Computed values

tetragonal TaIr(101) (space group I41/amd), film thickness 10.6 Å; r2SCAN+rVV10; workfunction 4.9 eV
cubic Nb6PtGe (space group Pm-3), neutral niobium-on-platinum antisite (Nb_Pt), supercell of 32 atoms; HSE06; DOS within ~0.4 eV of EF 0.868 states/eV per atom
orthorhombic MnRh6Al5(010) (space group Cmmm), film thickness 12.6 Å; r2SCAN; net magnetic moment μ 0.4 μB/atom
tetragonal Sc4SiS3 (space group I4/mmm), tellurium-for-sulfur substitution (Te_S) (site 1 of 2), 1 of 12 replaced; r2SCAN; lattice parameter a 5.320 angstrom; c-axis length 10.70 angstrom; doped-site bond distance d_avg, averaged over the 6 nearest neighbours 2.814 angstrom; lattice volume change on a per-atom basis 2.668 %
trigonal ordered PtS0.8Se1.2 (space group P3m1); PET-MAD-S 1.6+D3(BJ) (machine-learned potential); C44 23.36 GPa; polycrystalline Poisson's ratio ν (Hill average) 0.251
orthorhombic Pd14ZnAs (space group Amm2); r2SCAN; DOS within ~0.4 eV of EF 1.033 states/eV per atom
tetragonal W2RhAl5 (space group P4/mmm), neutral aluminum monovacancy (V_Al) (next to 6 Al, 2 Rh and 4 W), vs. pure elements, 32 atoms/cell; SCAN (remark: doubtful: it includes the strain energy of another functional's geometry); ΔEf 2.3 eV
tetragonal Sc2TiNbGe2(001) (space group P-4m2), film thickness 14.6 Å; r2SCAN+SOC; workfunction 2.8 eV
orthorhombic YIrZn(100) (space group Cmcm), film thickness 6.2 Å; HSEsol (remark: doubtful: it includes the strain energy of another functional's geometry); specific surface energy 1.6 J m⁻²
trigonal Ca2Pd9Sb4 (space group P-3m1), neutral calcium monovacancy (V_Ca), supercell of 45 atoms; HSE06; DOS within ~0.4 eV of EF 0.370 states/eV per atom
hexagonal LiSrP (space group P-6m2), lutetium-for-strontium substitution (Lu_Sr), 1 of 8 replaced; PBEsol+D3(BJ) (remark: doubtful: it includes the strain energy of another functional's geometry); substitutional energy 0.6 eV
monoclinic MoReS3Se (space group P2/m), two-dimensional (2D) nanosheet, 4 ML; rev-vdW-DF2; DOS within ~0.2 eV of EF 0.508 states/eV per atom